Computed values

compound; symmetry; case; method; result
β-Ga2O3; C2/m; C incorporated on the O sublattice neighboring Ge incorporated on the Ga sublattice, 0 charge state, total spin 1/2, 4-coordinate Ga site (average Ga–O distance 1.84 Å) and 3-coordinate O site (average O–Ga distance 1.87 Å), approximate point group C1; PBEsol on HSE06 geometries; "total spin population on the C atoms 0.76 electrons; total spin population on the Ga atoms 0.01 electrons; total spin population on the Ge atoms 0.02 electrons; total spin population on the O atoms 0.20 electrons"
4H-SiC; -; Mg incorporated on the Si sublattice neighboring P incorporated on the Si sublattice, polytype: 4H, charge: 0, electron spin: 1/2, sites: quasi-cubic Si + quasi-cubic Si, symmetry: ~C1; hybrid DFT (HSE06); "total spin population on the C atoms 0.92 electrons; total spin population on the Mg atoms 0.05 electrons; total spin population on the P atoms 0.00 electrons; total spin population on the Si atoms 0.03 electrons"